PET-OMAD-S (machine-learned potential) predicts that Al5P3Sb2 (I-4m2) has an incompressibility of 69 GPa.
PET-OMAD-S (machine-learned potential) predicts that AlAs<sub>2</sub>In<sub>3</sub>Sb<sub>2</sub> (Fmm2) has an incompressibility of 49 GPa.
PET-OMat-S (machine-learned potential) gives Mo<sub>2</sub>RhRu<sub>3</sub>Si<sub>2</sub> (I4mm) an incompressibility of 255 GPa.
r2SCAN gives AlRu<sub>2</sub>Sn (P4/mmm) an incompressibility of 216 GPa.
PET-OMAD-S (machine-learned potential) predicts that CdMgO<sub>6</sub>Zn<sub>4</sub> (P3m1) has an incompressibility of 129 GPa.
PBEsol predicts that Ag<sub>5</sub>Ba<sub>2</sub>Y<sub>2</sub>Zn<sub>3</sub> (P1) has an incompressibility of 47 GPa.
HSE06 gives Ga<sub>4</sub>IrLa<sub>2</sub>Pd (Amm2) an incompressibility of 86 GPa.
PBEsol gives TiPtCuAl (F-43m) an incompressibility of 180 GPa.
GFN1-xTB (tight binding) predicts that RhIr7 (Fm-3m) has an incompressibility of 211 GPa.
PBEsol gives B<sub>4</sub>NbTi<sub>3</sub> (Cm) an incompressibility of 233 GPa.
PBEsol predicts that BaCa2I2Br4 (C2) has an incompressibility of 20 GPa.
PBEsol gives AuO<sub>2</sub>Sc (R-3m) an incompressibility of 150 GPa.